Within a mean-field microkinetic model on optB88-vdW//rev-vdW-DF2 (worse than guessing on published processes), Ir-on-Ir(111) thermal ALD with Ir[MeC(NMe)2](CO)2 and Si2H6 half-cycles (doses: 10 Pa for 2 s then 100 Pa for 10 s, with 5 s purges, Me-amd: N,N'-dimethylacetamidinate) (remark: this model missed its lab check; the model has no sink for the precursor's carbon, so any that stays limits growth; unlimited, CVD-like growth from an endless supply of gas, with solid Si3N4 favoured) is found to have a net number of Ir atoms deposited per unit area per cycle at 300 °C of 21 atoms/nm² and a net number of Ir atoms deposited per unit area per cycle at 400 °C of 400 atoms/nm².